Calculated properties

Within PBEsol+DMFT, the point defect v_Co[0] in TiCo4Pt [F-43m, no. 216] (24-atom cell) is found to have a largest screened d-shell local moment in the paramagnetic phase of 0.836 μB and a largest instantaneous d-electron local moment of 1.618 μB. The point defect v_Cl[0] in a sheet of CoAlCl6 (32-atom cell) was studied in hybrid DFT (HSE06) (remark: doubtful: the cells may be in different spin or electronic states, so their differences needn't come from the stated change), where its E_vac − E_CBM equals 6.6 eV.